Simulation summary

formula & system & theory & quadrupole coupling eQVzz/h of ¹¹B [MHz] & net spin on the atom (in its Voronoi cell) [electrons] \\
\hline
c-boron nitride & carbon on the nitrogen site adjacent to beryllium on the boron site, charge -1, spin 1/2, about C3v symmetry, nucleus: B with 4 N at 1.55 to 1.57 Å, 3.83 Å from the atom with the most spin, mean of 3 alike & r2SCAN on HSE06 geometries & -0.19 & 0.006 \\